DFT results

r²SCAN run on gadolinium metaborate (GdB₃O₆) (Ibam) (remark: the magnetic order is undecided) finished: largest atomic moment = 6.90 μB, magnetisation = 0.00 T, lead of parallel spins over the best other order = 0.0 meV per magnetic atom